DFT results

The (100) face of YPd2Ga intermetallic in Pnma, #62 (film thickness 3.6 Å) was studied in HSE (remark: doubtful), where its electronic density of states near the Fermi level (within about 0.2 eV) equals 0.381 states/eV per atom. Within HSE, the hafnium cobalt nickel silicide Hf3Co2NiSi3 in P3m1, #156 is found to have an electronic density of states near the Fermi level (within about 0.2 eV) of 0.171 states/eV per atom. Within HSE, the (11-20) face of LaNiCu2 intermetallic in R3m, #160 (film thickness 4.1 Å) is found to have an electronic density of states near the Fermi level (within about 0.2 eV) of 0.437 states/eV per atom. A two-dimensional (2D) nanosheet of palladium zirconium molybdenum selenide PdZrMoSe6 in Cm, #8 (thickness 1 layer) was studied in MS1, where its electronic density of states near the Fermi level (within about 0.2 eV) equals 0.285 states/eV per atom. Within r²SCAN, a two-dimensional (2D) nanosheet of vanadium molybdenum sulfide V2MoS6 in C2/m, #12 (thickness 1 layer) is found to have an electronic density of states near the Fermi level (within about 0.2 eV) of 0.380 states/eV per atom. The (110) face of Sc5Pt4Ga intermetallic in P4/mmm, #123 (film thickness 4.6 Å) was studied in GGA-PBEsol, where its electronic density of states near the Fermi level (within about 0.2 eV) equals 0.904 states/eV per atom. Within HSE12s, RhNi4 intermetallic in I4/mmm, #139 (remark: doubtful: the run may have ended in a false, metastable or unconverged electronic or spin state) is found to have an electronic density of states near the Fermi level (within about 0.2 eV) of 0.392 states/eV per atom, a spin polarization near the Fermi level of -43.43 % and a largest on-site spin moment of 1.294 μ_B. Within r²SCAN, a (100) thin film of Ge1 La3 N1 (≈10-Å-thick layer with the outermost La substituted by Lu, indices in the ordered crystal's lattice basis) is found to have an electronic density of states near the Fermi level (within about 0.2 eV) of 0.626 states/eV per atom. The (101) face of Ti4CoSn intermetallic in P4/mcc, #124 (film thickness 8.0 Å) was studied in r²SCAN, where its electronic density of states near the Fermi level (within about 0.2 eV) equals 1.108 states/eV per atom. Within GGA-PBEsol, the (100) surface of YFe4Ge2 in P42/mnm (10.7 Å film) is found to have an electronic density of states near the Fermi level (within about 0.2 eV) of 0.771 states/eV per atom, a spin polarization near the Fermi level of -14.57 % and a largest on-site spin moment of 2.076 μ_B. La6Co2Ni in P-31m was studied in r²SCAN-L, where its electronic density of states near the Fermi level (within about 0.2 eV) equals 1.045 states/eV per atom. Within r²SCAN, the (010) face of ScNiGa2 intermetallic in Cmcm, #63 (film thickness 18.9 Å) is found to have an electronic density of states near the Fermi level (within about 0.2 eV) of 0.461 states/eV per atom.